DFT results

PBEsol on HSE06 geometries gives interstitial Fe next to interstitial H in diamond cubic Si (space group Fd-3m) (charge +2, spin 3/2, about Cs symmetry) a net spin on all the Fe atoms of 2.00 electrons, a net spin on all the H atoms of 0.00 electrons and a net spin on all the Si atoms of 1.01 electrons.
PBEsol on HSE06 geometries gives interstitial Fe (Fe<sub>i</sub>) in wurtzite gallium nitride (defect charge +3, electron spin 5/2, point symmetry close to C_3v) a net spin on all the Fe atoms of 3.46 electrons, a net spin on all the Ga atoms of 0.14 electrons and a net spin on all the N atoms of 1.40 electrons.
PBEsol on HSE06 geometries gives interstitial Fe (Fe<sub>i</sub>) in m-hafnium oxide (q = +2, S = 2, ~C<sub>i</sub>) a net spin on all the Fe atoms of 3.41 electrons, a net spin on all the Hf atoms of -0.02 electrons and a net spin on all the O atoms of 0.61 electrons.
r2SCAN on HSE06 geometries predicts that a Fe atom occupying a Sn lattice site (FeSn) in cassiterite (tin dioxide) (charge 0, spin 2, about D2h symmetry) has a net spin on all the Fe atoms of 3.54 electrons, a net spin on all the O atoms of 0.42 electrons and a net spin on all the Sn atoms of 0.04 electrons.
r2SCAN on HSE06 geometries predicts that the H-Fe pair (H<sub>i</sub>–Fe<sub>Ga</sub>) in β-gallium oxide (space group C2/m) (net charge +1, electron spin 5/2, host Ga site with 6 bonds to O averaging 2.00 Å, symmetry close to Cs) has a net spin on all the Fe atoms of 4.18 electrons, a net spin on all the Ga atoms of 0.04 electrons, a net spin on all the H atoms of 0.00 electrons and a net spin on all the O atoms of 0.78 electrons.
r2SCAN on HSE06 geometries predicts that Fe on Zr's site in monoclinic ZrO2 (space group P21/c) (charge 0, spin 2, about C1 symmetry) (remark: the ground state is unsure) has a net spin on all the Fe atoms of 3.51 electrons, a net spin on all the O atoms of 0.44 electrons and a net spin on all the Zr atoms of 0.04 electrons.